Computed values

Compound	Symmetry	Case	Functional	Result
ordered Mg0.2Cd0.8Se	I-4m2, tetragonal	at the lattice parameters of MgCd4S5	WC	theoretical energy band gap 1.31 eV
Ti2V2CN	Imm2, orthorhombic	-	SG4	N(E) within ~0.2 eV of EF 0.508 states/eV per atom
LaCu4In	F-43m, cubic	biaxially strained by +1% in the (001) plane	r2SCAN+D3(BJ)	mean atomic volume 16.4 Å^3/atom
stannite Cu2ZnSiTe4	-	-	DFT-HSE06	formation energy per atom -0.31 eV/atom
WRu3	Pmmn, orthorhombic	-	DFT-r2SCAN	formation energy per atom -0.04 eV/atom
rutile TiO2	P42/mnm	+1.8% shear strain between [110] and [001]	GFN1-xTB (tight binding)	elastic strain energy 0.964 meV/atom; shear stress σs 1.848 GPa
Ta4CoSi	I422, tetragonal	under uniaxial strain of -1.6% in the [110] direction	DFT-r2SCAN	N(E) within ~0.2 eV of EF 0.832 states/eV per atom; elastic strain energy 3.972 meV/atom; uniaxial stress (+ tensile, − compressive) -5.227 GPa
LaRhCo2	R-3m, rhombohedral	-	PBEsol+SOC	N(E) within ~0.2 eV of EF 1.421 states/eV per atom; largest atomic spin magnetic moment 1.092 μB; max. abs. orbital moment on a single atom 0.051 μB
Al3GaS2Se4	Cm, monoclinic	-	DFT-PBEsol	εs 7.6
Ti2SnPtS8	P3m1	-	rVV10	bulk modulus K 43 GPa
CdAs2	I4_122, tetragonal	under biaxial strain of -4.5% in the (110) plane, other dimensions fixed	DFT-PBEsol	lowest zone-center optical phonon frequency (negative if imaginary) 37.89 cm^-1
ordered In1.5Ga0.5Te5	Cm, monoclinic	-	PET-MAD-S 1.6+D3(BJ) (machine-learned potential)	G_Hill 10.57 GPa; E_Hill 26.84 GPa; highest Gamma-point phonon wavenumber of the calculated cell 233.1 cm^-1; Poisson's ratio (Hill) 0.270